{"formula": "Mg2SnGeSb4(132) slab", "sg": "I-4", "xc": "r²SCAN", "remark": "may be polar", "surface energy [J/m2]": 0.59}
{"formula": "NiPtS2(011) slab", "sg": "Pmmm", "case": "ISPIN = 1", "xc": "r²SCAN", "surface energy [J/m2]": 0.93}
{"formula": "HfCuSi", "sg": "Pnma", "case": "(112) surface", "xc": "r²SCAN", "surface energy [J/m2]": 2.01}
{"formula": "Cs2CaH4(001) slab", "sg": "I4/mmm", "xc": "r²SCAN", "surface energy [J/m2]": 0.11}